We ran r2SCAN+rVV10 on ScCCl (#12) and found that its calculated density is 3.05 g/cm³, its energy above the convex hull of competing phases is 124 meV per atom, its cohesive energy (E_coh) is 5.85 eV/atom and its density of states at the Fermi energy is 0.25 per eV per atom.
When LiLu2NS2 (P-3m1) is calculated with DFT-r2SCAN, the calculated density is 7.17 g/cm³ and the cohesive energy (E_coh) is 5.47 eV/atom.